r²SCAN gives the (11-22) face of dysprosium iridium boride (DyIr6B4) (space group P6/mmm, No. 191) (slab: large) an adsorption energy E_ads of C at the r2SCAN level of 1.49 eV, an adsorption energy E_ads of O at the r2SCAN level of -1.21 eV and a r2SCAN adsorption energy of C relative to that of O of 2.696 eV.

r²SCAN predicts that the (0 0 1) face of cobalt copper germanide (Co2CuGe2) (space group Pnma, No. 62) (slab: large) has an adsorption energy E_ads of C at the r2SCAN level of 3.228 eV, a r2SCAN-calculated adsorption energy E_ads for CH3 of 0.68 eV and a ΔE(C*) − ΔE(CH3*) computed with r2SCAN of 2.54 eV.

r²SCAN gives the (1 1 1) face of Ti-Sn compound Ti2Sn3 (space group Cmce, No. 64) an adsorption energy E_ads of C at the r2SCAN level of 1.52 eV.

r²SCAN predicts that Nb5Ni4P4 (space group I4/m) (remark: +1.66 eV and +1.04 eV on other faces) has an adsorption energy E_ads of C at the r2SCAN level of 1.64 eV.

r²SCAN gives the (1 1 0) face of LiMgPdSn-type VFeCoAl an adsorption energy E_ads of C at the r2SCAN level of 1.245 eV, a r2SCAN-calculated adsorption energy E_ads for CH3 of -0.06 eV and a ΔE(C*) − ΔE(CH3*) computed with r2SCAN of 1.31 eV.

r²SCAN gives the (1 0 0) face of cubic nickel diphosphide (slab: large) an adsorption energy E_ads of C at the r2SCAN level of 3.44 eV.

r²SCAN gives the (2 0 1) face of Hf4C3O (space group Cmmm, No. 65) (slab: large) an adsorption energy E_ads of C at the r2SCAN level of 2.78 eV, an adsorption energy E_ads of F at the r2SCAN level of -2.40 eV and a r2SCAN adsorption energy of C relative to that of F of 5.18 eV.

r²SCAN gives the (10-10) surface of YIr3B2 (space group P6/mmm) (slab: large) an adsorption energy E_ads of C at the r2SCAN level of 1.44 eV, an adsorption energy E_ads of O at the r2SCAN level of -1.94 eV and a r2SCAN adsorption energy of C relative to that of O of 3.376 eV.